formula, space group, system, functional, CBM effective mass [mₑ], lab value
ordered Ge0.25Si0.75O2, "P3, no. 143", "(0001) in-plane biaxial strain of -1.5%, no out-of-plane cell relaxation", r2SCAN, 0.60, -
Na3LiCl4, P-43m, -, r2SCAN, 0.50, -
TiO2, "P3_221, no. 154", with the lattice vectors of SnO2, PBEsol, 1.76, "unstrained TiO2 (anatase, I41/amd): electron mass 1 m_e (smallest effective mass, slightly oxygen-deficient)"
Sn6SiO8, "P6_3mc, no. 186", "(0001) in-plane biaxial strain of -2.4%, no out-of-plane cell relaxation", PBEsol, 0.31, -